Calculated properties

## La2AuIn8 (P4/mmm, no. 123), Ba-on-La substitution, 1 in every 8 substituted
GGA-PBEsol results
substitution energy: 0.85 eV

## SrCa8Sb6 (R-3, no. 148), Se-on-Sb substitution, 1 in every 12 substituted
HSE06 hybrid DFT results
remark: doubtful: it includes the strain energy of another functional's geometry
substitution energy: -0.52 eV